Simulation summary

BaIrSi3(101) surface (I4mm) by r²SCAN → γ_surf 1.05 J m-2
As2GeLi2(010) surface (Fdd2) by r2SCAN+rVV10 → γ_surf 0.63 J m-2
ordered Cs2.5Rb0.5InBiAs(201) surface (C2/m) by r2SCAN+rVV10 → γ_surf 0.26 J m-2
Ag3Li4Se(191) surface (Cmcm) by r²SCAN → γ_surf 0.63 J m-2
monoclinic LaS2(102) surface by r2SCAN+rVV10 → γ_surf 0.81 J m-2
BCo5Ge2(001) surface (I4/mcm) by r²SCAN → γ_surf 1.57 J m-2
Ca2Si5N8 (Cc), (11-1) surface by r²SCAN (remark: may be polar) → γ_surf 2.17 J m-2
Zn(NO2)F3 (P63/m), (14-50) surface by r2SCAN+rVV10 (remark: perhaps lowered by a distortion) → γ_surf 0.31 J m-2
K2ZnV2O7 (P42/mnm), (101) surface by r2SCAN+U → γ_surf 0.46 J m-2
rock-salt SeSn(311) surface (Fm-3m) by r2SCAN+rVV10 → γ_surf 0.35 J m-2
CsIrO6Ta(010) surface (Imma) by r²SCAN → γ_surf 0.86 J m-2
Sc2MgIr2Sb2 (R-3m), (10-17) surface by r²SCAN → γ_surf 0.98 J m-2
BrOP(101) surface (P212121) by r2SCAN+rVV10 → γ_surf 0.13 J m-2
BaNbO6PbTi(331) surface (F-43m) by r²SCAN → γ_surf 1.09 J m-2
Sc3Si5(11-21) surface (P-62m) by r²SCAN → γ_surf 1.11 J m-2
Ca3Pd4Y(321) surface (Im-3m) by r²SCAN → γ_surf 0.90 J m-2
AuOs2Sb3Zr3(010) surface (Imm2) by GGA-PBEsol (remark: may be polar) → γ_surf 1.63 J m-2
LaSSe(111) surface (P21/c) by r²SCAN → γ_surf 0.63 J m-2
Fe7Ga4Al20 (Pm-3), (210) surface, no spin by GGA-PBEsol (remark: may be polar) → γ_surf 1.71 J m-2
Tl2NiTiO6 (P21/c), (11-2) surface by r²SCAN → γ_surf 0.95 J m-2
CaGeN2 (Pna21), (210) surface by r²SCAN (remark: may be polar) → γ_surf 1.34 J m-2
Be2GaF7 (R-3), (02-21) surface by r²SCAN → γ_surf 0.67 J m-2
AlRu2Si(331) surface (Fm-3m) by r²SCAN → γ_surf 2.52 J m-2
VTcTe (F-43m), (211) surface by r2SCAN+rVV10 (remark: may be polar) → γ_surf 1.65 J m-2